Relaxed structures from a DFT study of CH3C(CH)O adsorbed on Pt(111)

They can include metastable forms and reference structures, such as a clean host or a free molecule. Learned potentials proposed many of the starting structures, and made any amorphous part.

A slab (C3H4OPt76), relaxed in rev-vdW-DF2 with the first 38 atoms held:
84
Lattice="12.1874 0 0 -6.0937 10.5546 0 0 0 25" pbc="T T F"
Pt 0 0 6
Pt 4.811 0.555 6
Pt 9.622 1.111 6
Pt 2.245 1.667 6
Pt 7.056 2.222 6
Pt -0.321 2.777 6
Pt 4.49 3.333 6
Pt 9.301 3.889 6
Pt 1.924 4.444 6
Pt 6.735 5 6
Pt -0.641 5.555 6
Pt 4.169 6.111 6
Pt -3.207 6.666 6
Pt 1.604 7.222 6
Pt 6.414 7.777 6
Pt -0.962 8.333 6
Pt 3.849 8.888 6
Pt -3.528 9.444 6
Pt 1.283 9.999 6
Pt 3.207 0.37 8.283
Pt 8.018 0.926 8.283
Pt 0.641 1.481 8.283
Pt 5.452 2.037 8.283
Pt 10.263 2.592 8.283
Pt 2.886 3.148 8.283
Pt 7.697 3.703 8.283
Pt 0.321 4.259 8.283
Pt 5.132 4.814 8.283
Pt -2.245 5.37 8.283
Pt 2.566 5.925 8.283
Pt 7.377 6.481 8.283
Pt 0 7.036 8.283
Pt 4.811 7.592 8.283
Pt -2.566 8.147 8.283
Pt 2.245 8.703 8.283
Pt -5.132 9.258 8.283
Pt -0.321 9.814 8.283
Pt 4.49 10.369 8.283
Pt 6.418 0.746 10.527
Pt 3.852 1.855 10.525
Pt 1.289 2.968 10.538
Pt 6.109 3.513 10.534
Pt -1.281 4.066 10.535
Pt 3.536 4.647 10.541
Pt 8.347 5.162 10.542
Pt 0.972 5.744 10.535
Pt 5.78 6.29 10.535
Pt -1.605 6.842 10.536
Pt -4.167 7.953 10.536
Pt 0.645 8.507 10.527
Pt -1.922 9.629 10.526
Pt 1.582 0.183 10.564
Pt 11.226 1.286 10.581
Pt 8.69 2.368 10.588
Pt 3.232 7.441 10.589
Pt 5.452 9.075 10.581
Pt 2.9 10.181 10.565
Pt 4.807 0.571 12.829
Pt 2.3 1.709 12.825
Pt 7.039 2.241 12.841
Pt -0.302 2.806 12.818
Pt 4.503 3.352 12.827
Pt 9.31 3.879 12.846
Pt 1.943 4.462 12.836
Pt 6.745 4.999 12.836
Pt -0.635 5.554 12.831
Pt 4.18 6.13 12.846
Pt -3.193 6.651 12.834
Pt 1.591 7.213 12.839
Pt 6.44 7.752 12.821
Pt -0.969 8.319 12.826
Pt -3.473 9.421 12.824
Pt 1.203 9.993 12.78
Pt 0.13 0.017 12.868
Pt 9.582 1.115 12.972
Pt 3.814 8.884 12.97
C 3.654 10.276 14.499
O 5.992 10.54 14.951
H 2.718 10.167 15.063
C 4.809 10.403 15.373
C 4.61 10.373 16.857
H 4.098 9.441 17.142
H 10.049 0.652 17.156
H 5.571 10.448 17.378

A slab (C3H4OPt76), relaxed in rev-vdW-DF2 with the first 38 atoms held:
84
Lattice="12.1874 0 0 -6.0937 10.5546 0 0 0 25" pbc="T T F"
Pt 0 0 6
Pt 4.811 0.555 6
Pt 9.622 1.111 6
Pt 2.245 1.667 6
Pt 7.056 2.222 6
Pt -0.321 2.777 6
Pt 4.49 3.333 6
Pt 9.301 3.889 6
Pt 1.924 4.444 6
Pt 6.735 5 6
Pt -0.641 5.555 6
Pt 4.169 6.111 6
Pt -3.207 6.666 6
Pt 1.604 7.222 6
Pt 6.414 7.777 6
Pt -0.962 8.333 6
Pt 3.849 8.888 6
Pt -3.528 9.444 6
Pt 1.283 9.999 6
Pt 3.207 0.37 8.283
Pt 8.018 0.926 8.283
Pt 0.641 1.481 8.283
Pt 5.452 2.037 8.283
Pt 10.263 2.592 8.283
Pt 2.886 3.148 8.283
Pt 7.697 3.703 8.283
Pt 0.321 4.259 8.283
Pt 5.132 4.814 8.283
Pt -2.245 5.37 8.283
Pt 2.566 5.925 8.283
Pt 7.377 6.481 8.283
Pt 0 7.036 8.283
Pt 4.811 7.592 8.283
Pt -2.566 8.147 8.283
Pt 2.245 8.703 8.283
Pt -5.132 9.258 8.283
Pt -0.321 9.814 8.283
Pt 4.49 10.369 8.283
Pt 1.599 0.183 10.516
Pt 6.418 0.737 10.543
Pt 11.219 1.283 10.53
Pt 3.858 1.847 10.538
Pt 8.666 2.406 10.529
Pt 1.289 2.954 10.539
Pt 6.115 3.525 10.543
Pt 3.542 4.624 10.53
Pt 5.785 6.291 10.542
Pt 3.203 7.396 10.529
Pt 5.453 9.06 10.537
Pt 2.873 10.166 10.54
Pt -1.268 4.078 10.561
Pt 8.365 5.211 10.588
Pt 0.956 5.728 10.562
Pt -1.599 6.851 10.576
Pt -4.16 7.947 10.556
Pt 0.61 8.507 10.589
Pt -1.914 9.621 10.554
Pt 4.824 0.569 12.839
Pt 9.627 1.09 12.83
Pt 2.264 1.668 12.834
Pt 7.065 2.211 12.833
Pt -0.304 2.72 12.824
Pt 4.518 3.333 12.831
Pt 9.297 3.84 12.826
Pt 1.987 4.418 12.825
Pt 6.76 5.002 12.848
Pt 4.201 6.104 12.834
Pt 1.657 7.22 12.826
Pt 6.415 7.779 12.841
Pt 3.857 8.883 12.834
Pt -3.564 9.503 12.776
Pt 1.287 9.988 12.848
Pt 6.089 10.543 12.832
Pt -0.569 5.468 12.868
Pt -3.19 6.65 12.963
Pt -0.944 8.326 12.96
C -2.109 7.545 14.491
O -0.703 5.654 14.957
H -2.673 8.301 15.053
C -1.413 6.615 15.371
C -1.533 6.788 16.853
H -2.593 6.732 17.146
H -1.171 7.788 17.137
H -0.958 6.019 17.381

A slab (C3H4OPt76), relaxed in rev-vdW-DF2 with the first 38 atoms held:
84
Lattice="12.1874 0 0 -6.0937 10.5546 0 0 0 25" pbc="T T F"
Pt 0 0 6
Pt 4.811 0.555 6
Pt 9.622 1.111 6
Pt 2.245 1.667 6
Pt 7.056 2.222 6
Pt -0.321 2.777 6
Pt 4.49 3.333 6
Pt 9.301 3.889 6
Pt 1.924 4.444 6
Pt 6.735 5 6
Pt -0.641 5.555 6
Pt 4.169 6.111 6
Pt -3.207 6.666 6
Pt 1.604 7.222 6
Pt 6.414 7.777 6
Pt -0.962 8.333 6
Pt 3.849 8.888 6
Pt -3.528 9.444 6
Pt 1.283 9.999 6
Pt 3.207 0.37 8.283
Pt 8.018 0.926 8.283
Pt 0.641 1.481 8.283
Pt 5.452 2.037 8.283
Pt 10.263 2.592 8.283
Pt 2.886 3.148 8.283
Pt 7.697 3.703 8.283
Pt 0.321 4.259 8.283
Pt 5.132 4.814 8.283
Pt -2.245 5.37 8.283
Pt 2.566 5.925 8.283
Pt 7.377 6.481 8.283
Pt 0 7.036 8.283
Pt 4.811 7.592 8.283
Pt -2.566 8.147 8.283
Pt 2.245 8.703 8.283
Pt -5.132 9.258 8.283
Pt -0.321 9.814 8.283
Pt 4.49 10.369 8.283
Pt 8.669 2.384 10.536
Pt 1.302 2.977 10.54
Pt 6.1 3.512 10.537
Pt -1.269 4.062 10.522
Pt 3.543 4.646 10.538
Pt 8.35 5.165 10.531
Pt 0.98 5.754 10.534
Pt 5.793 6.306 10.534
Pt -1.592 6.841 10.533
Pt 3.24 7.433 10.546
Pt -4.151 7.958 10.538
Pt 0.662 8.525 10.531
Pt -1.919 9.622 10.54
Pt 2.9 10.192 10.539
Pt 1.626 0.191 10.573
Pt 6.366 0.733 10.63
Pt 11.262 1.274 10.584
Pt 3.847 1.853 10.57
Pt 5.492 9.106 10.582
Pt 9.67 1.121 12.844
Pt 7.096 2.244 12.84
Pt -0.316 2.833 12.817
Pt 4.526 3.368 12.825
Pt 9.335 3.881 12.831
Pt 1.956 4.526 12.841
Pt 6.769 4.994 12.831
Pt -0.604 5.566 12.831
Pt 4.214 6.143 12.834
Pt -3.169 6.615 12.828
Pt 1.661 7.251 12.832
Pt 6.452 7.754 12.836
Pt -0.885 8.306 12.801
Pt 1.358 9.999 12.841
Pt 2.244 1.812 12.876
Pt 3.937 8.932 12.85
Pt -3.453 9.317 12.852
Pt 4.822 0.551 12.954
Pt 0.159 0.002 13.051
C 1.637 0.649 14.402
O 3.989 0.187 14.846
C -3.354 10.254 14.805
H 1.102 1.138 15.237
H -4.659 8.849 15.812
H -2.912 8.453 15.906
C -3.649 9.268 15.913
H -3.573 9.796 16.879

A slab (C3H4OPt76), relaxed in rev-vdW-DF2 with the first 38 atoms held:
84
Lattice="12.1874 0 0 -6.0937 10.5546 0 0 0 25" pbc="T T F"
Pt 0 0 6
Pt 4.811 0.555 6
Pt 9.622 1.111 6
Pt 2.245 1.667 6
Pt 7.056 2.222 6
Pt -0.321 2.777 6
Pt 4.49 3.333 6
Pt 9.301 3.889 6
Pt 1.924 4.444 6
Pt 6.735 5 6
Pt -0.641 5.555 6
Pt 4.169 6.111 6
Pt -3.207 6.666 6
Pt 1.604 7.222 6
Pt 6.414 7.777 6
Pt -0.962 8.333 6
Pt 3.849 8.888 6
Pt -3.528 9.444 6
Pt 1.283 9.999 6
Pt 3.207 0.37 8.283
Pt 8.018 0.926 8.283
Pt 0.641 1.481 8.283
Pt 5.452 2.037 8.283
Pt 10.263 2.592 8.283
Pt 2.886 3.148 8.283
Pt 7.697 3.703 8.283
Pt 0.321 4.259 8.283
Pt 5.132 4.814 8.283
Pt -2.245 5.37 8.283
Pt 2.566 5.925 8.283
Pt 7.377 6.481 8.283
Pt 0 7.036 8.283
Pt 4.811 7.592 8.283
Pt -2.566 8.147 8.283
Pt 2.245 8.703 8.283
Pt -5.132 9.258 8.283
Pt -0.321 9.814 8.283
Pt 4.49 10.369 8.283
Pt 6.411 0.734 10.538
Pt 3.857 1.851 10.515
Pt 6.094 3.526 10.528
Pt 3.526 4.633 10.538
Pt 8.341 5.176 10.529
Pt 0.959 5.73 10.544
Pt 5.772 6.313 10.541
Pt -1.603 6.826 10.541
Pt 3.208 7.414 10.53
Pt -4.17 7.956 10.541
Pt 0.636 8.504 10.531
Pt -1.93 9.617 10.539
Pt 1.597 0.176 10.555
Pt 11.232 1.293 10.577
Pt 8.665 2.389 10.562
Pt 1.276 2.961 10.554
Pt -1.265 4.038 10.588
Pt 5.466 9.105 10.59
Pt 2.888 10.193 10.561
Pt 4.811 0.547 12.834
Pt 2.32 1.676 12.774
Pt 7.009 2.246 12.822
Pt 4.494 3.349 12.829
Pt 9.27 3.93 12.828
Pt 1.933 4.452 12.838
Pt 6.724 5.015 12.831
Pt -0.646 5.548 12.849
Pt 4.169 6.114 12.832
Pt -3.215 6.674 12.835
Pt 1.593 7.212 12.833
Pt 6.412 7.789 12.848
Pt -0.971 8.321 12.832
Pt 3.832 8.853 12.828
Pt -3.518 9.433 12.841
Pt 1.237 9.969 12.822
Pt 9.521 1.103 12.868
Pt -0.336 2.786 12.96
Pt 6.085 10.553 12.966
C -0.099 1.402 14.491
O 9.75 1.125 14.956
H 0.84 1.513 15.051
C 10.936 1.268 15.371
C 11.143 1.298 16.853
H 11.825 0.485 17.145
H -0.561 2.245 17.138
H 10.188 1.193 17.38
